At the AM05 level, the (110) surface of RhPSe [P213] (8.2 Å film) shows an electron affinity (EA) of 4.37 eV.

According to HSE, the (100) surface plane of tetragonal HfNb2Si2 [P4/mbm] (10.2 Å film) (remark: doubtful: it includes the strain energy of another functional's geometry) has a surface energy of 2.90 J/m^2.